{"compound": "Hf1 N3 Ni1 Y1", "space_group": "C2/m", "method": "r2SCAN", "magnetic moment per atom [μB/atom]": 0.00}
{"compound": "Al3 Ge3 Ni1", "space_group": "P3m1", "method": "r2SCAN", "magnetic moment per atom [μB/atom]": 0.00}